compound; system; method; remark; result
thermal atomic layer deposition of Cu on Cu(111) with Cu(P(CH3)3)(C5H5) as precursor and O2 as co-reactant; doses: 10 Pa for 2 s then 100 Pa for 10 s, with 5 s purges; a mean-field microkinetic model on RPBE//rev-vdW-DF2 (worse than guessing on published processes); "this model missed its lab check; the growth of metal is probably false, as such processes give oxides; the precursor already loosens a ligand as it lands; the model has no sink for the precursor's carbon, so any that stays limits growth; saturation is unsure, as dense layers rebuild the surface; no growth of Cu, with solid Cu2O favoured; that may be false, as this functional puts deposition too far uphill"; "net areal density of Cu atoms added per cycle at 100 °C 0.00 atoms/nm²; net areal density of Cu atoms added per cycle at 200 °C 0.00 atoms/nm²; net areal density of Cu atoms added per cycle at 300 °C 0.0094 atoms/nm²"
solid Os3(CO)9Se2; molecular crystal, space group P-1, 2 formula units per primitive cell; rev-vdW-DF2; -; "ρ_calc 4.074 g cm⁻³; lowest non-acoustic phonon frequency at the Gamma point 20 cm⁻¹"